Calculated properties

## amorphous SiO₂ with 4.1×10¹⁴ OH/cm², reaction O-[C3H9Si]* + GaCl3 → O-GaCl2* + [C3H9Si]Cl at a full inhibitor layer of (dimethylamino)trimethylsilane (bound by SiMe3(NMe2) + H* → SiC3H9* + C2H7N; 2.8 per nm²), less one molecule per cell,, supercell area of 1.45 nm²
r2SCAN+rVV10 results
remark: one patch of a glass that a learned potential made; the slab has a lower form
transition-state Si–Cl distance (reacting atoms): 2.64 Å
transition-state Ga–O distance (reacting atoms): 1.86 Å
transition-state Si–O distance (reacting atoms): 2.37 Å
transition-state Ga–Cl distance (reacting atoms): 2.21 Å

## Cu (111), bare, reaction Si2Cl6 → Si(SiCl3)Cl2* + Cl* at a full inhibitor layer of aniline (bound by aniline → C6H6N* + ½ H2; 5.4 per nm²), less one molecule per cell,, supercell area of 1.48 nm²
r2SCAN+rVV10 results
transition-state Si–Cl distance (reacting atoms): 2.54 Å
transition-state Cl–Cu distance (reacting atoms): 3.24 Å

## hydroxylated wurtzite ZnO(0001) (5.6 bridging OH/nm²), reaction O-[C3H9Si]* + MoCl5 → O-MoCl4* + [C3H9Si]Cl at a full inhibitor layer of (dimethylamino)trimethylsilane (bound by SiMe3(NMe2) + H* → SiC3H9* + C2H7N; 2.8 per nm²), supercell area of 1.44 nm²
r2SCAN+rVV10 results
remark: a surface atom is drawn up, over an unknown barrier; may be too low, as electrons probably enter the slab's coarsely sampled conduction band; other bonds change too; the polar slab has an unscreened field
transition-state Si–Cl distance (reacting atoms): 2.61 Å
transition-state Mo–O distance (reacting atoms): 1.75 Å
transition-state Si–O distance (reacting atoms): 1.86 Å
transition-state Mo–Cl distance (reacting atoms): 2.50 Å